Simulation summary

When N₂O on PF₃-precovered Mo(110) (3.6 PF₃/nm²) (slab cell with a surface area of 1.12 nm²) is calculated with rev-vdW-DF2 (remark: an adsorbed state may be short-lived; only a state on top of the layer, and a chemisorbed one may have been missed; it may split as it lands), the N–N bond length in the adsorbate is 1.14 angstrom and the d_N–O of the adsorbed species is 1.19 angstrom.